First-principles data

Within r2SCAN meta-GGA, Cs<sub>4</sub>F<sub>12</sub>Mn<sub>3</sub>Zn [R-3m] is found to have a net magnetization of 0.25 Bohr magnetons per atom.
ordered SnCdSe<sub>1.5</sub>Te<sub>0.5</sub> [Pmmm] ((001) biaxial strain, ε = +1.5%) was studied in DFT (PBE), where its average DOS within approximately ±0.2 eV of the Fermi level equals 0.193 states/eV per atom, its strain energy per atom equals 2.968 meV/atom and its ⟨σ<sub>∥</sub>⟩ (tension positive) equals 1.199 GPa.
ClKPTi [R3m] (under uniaxial strain of -3% in the [0001] direction) was studied in PET-OMat-S (machine-learned potential), where its average volume per atom equals 23.1 A^3/atom.
InBSb2 [R3m] was studied in PET-OMAD-S (machine-learned potential), where its average volume per atom equals 25.1 A^3/atom.
Within DFT-LDA, Al<sub>2</sub>GaSb<sub>3</sub> [I-4m2] is found to have a G<sub>Hill</sub> of 32.98 GPa, a Young's modulus E in the Hill approximation of 82.79 GPa, an elastic constant C<sub>11</sub> of 106.2 GPa, an elastic constant C<sub>12</sub> of 22.28 GPa and an elastic constant C<sub>13</sub> of 40.84 GPa.
Within rev-vdW-DF2, NiPtSi<sub>2</sub> [P4mm] (under uniaxial strain of +3% in the [100] direction) is found to have an average volume per atom of 13.4 A^3/atom.
Within SevenNet-l3i5 (machine-learned potential), hexagonal TeZn [P6<sub>3</sub>mc] (initially wurtzite) is found to have an E<sub>f</sub> of -0.48 eV per atom. When TeZn (zincblende (B3), F-43m) is measured, the formation enthalpy is -120 kJ/mol (298 K).
Ir<sub>3</sub>O<sub>8</sub>Ru [R-3] ((0001) biaxial strain, ε = -1.6%) was studied in AM05, where its average volume per atom equals 9.4 A^3/atom.
Within GFN1-xTB (tight binding), B8N6PAs [Pmm2] (at 1.5 GPa) is found to have an average volume per atom of 9.7 A^3/atom.
GeNiRuSi [Pm] was studied in DFT (PBE), where its average volume per atom equals 13.8 A^3/atom.
ordered Cd<sub>1.5</sub>Zn<sub>1.5</sub>CTe [Cmm2] was studied in DFT (PBEsol), where its average DOS within approximately ±0.2 eV of the Fermi level equals 0.244 states/eV per atom.
Within PET-OMat-S (machine-learned potential), sphalerite-type CdSe (remark: without LO-TO splitting) is found to have a highest-frequency Γ mode without LO–TO splitting of 155 1/cm. As measured, it has a zone-centre TO phonon of 169 cm⁻¹ (zincblende, 300 K).